DFT results

PBEsol ΔSCF on r²SCAN+rVV10 geometries predicts that a surface Ir atom (bonded to 9 Ir, and to Cl and Si of the adsorbate; 0.1 Å above the adsorbate-free surface's top heavy atom) beside intact adsorbed SiCl2 on bare Ir(111) (coverage 0.98 per nm²) (remark: its lab check passed, but had no case like this; at best metastable, as a reacted form is lower) has an Ir 4f7/2 binding energy (referenced to the Fermi level, calibrated to one measured line) of 60.52 eV and an iridium 4f7/2 core-electron binding energy shift (ΔCEBE) from the same level in the substrate of -0.29 eV.